Computed values

* ruthenocene on clean Pd(111), coverage 0.95 per nm², intact: r2SCAN+rVV10 (remark: partly dissociated, with a bond stretched by over 18%) d_min(Ru_ads-Pd_surf) 2.46 angstrom, d_min(C_ads-Pd_surf) 2.09 angstrom, largest change in Ru-C bond length on adsorption 2.202 angstrom, largest change in d(C–C) from the free to the adsorbed molecule 0.067 angstrom, largest change in C-H bond length on adsorption 0.019 angstrom